Calculated properties

| formula | system | method | singlet TS entropy with respect to the isolated reactants (step 1 of 2, 298 K, 1 bar) [J/(mol K)] | ΔZPE‡ relative to separated reactants (singlet path, step 1 of 2) [kJ mol⁻¹] |
|---|---|---|---|---|
| the gas-phase reaction Hf(CH3)2Cp2 + SiCl(OSiH3)3 → Hf(CH3)2CpCl + Si(OSiH3)3(cyclo[CHCHCHCHCH]) | second reactant: a molecular model of a chloride; surface modeled: silica | ωB97X-D3(BJ) | -230.5 | 6.0 |